hexagonal MnNbAs (space group P-62m) by HSE12s (remark: not the ground state) → net magnetic moment 1.29 μB/atom
CoPd3Ni3 (space group R3m) by r²SCAN → net magnetic moment 0.77 μB/atom
Co4Pt6Ni2Cu3Au (space group P1) by r²SCAN → net magnetic moment 0.67 μB/atom
cubic AlMn2Mo (space group Fm-3m) by r²SCAN (remark: doubtful) → net magnetic moment 1.33 μB/atom
PdNi2 (space group P-3m1), (10-10) surface, 4.5 Å film by r²SCAN → net magnetic moment 0.70 μB/atom
tetragonal PtCo2 (space group I4/mmm), (110) slab, 3.7-Å-thick slab by PBEsol+SOC → net magnetic moment 1.42 μB/atom
orthorhombic NiYb2BaO5 (space group Immm), (100) slab, 5.5-Å-thick slab by r²SCAN (remark: doubtful: the cell isn't fully relaxed) → net magnetic moment 0.44 μB/atom
tetragonal Ni3Co (space group P4/mmm), (110) slab, 5.2-Å-thick slab by GGA-PBEsol → net magnetic moment 0.96 μB/atom
Mn2Ag2AlS6, (010) film, about 10 Å thick (on the ordered crystal's own axes), with Te for the outermost S by HSE → net magnetic moment 0.45 μB/atom
MnCu4In (space group P63mc), (10-10) surface, 12.7 Å film by HSE12 → net magnetic moment 0.74 μB/atom
cubic Ru2MnAs (space group Fm-3m) by DFT-LDA → net magnetic moment 0.97 μB/atom
monoclinic Ni4PtFe (space group P2/m) by r²SCAN+rVV10 → net magnetic moment 1.10 μB/atom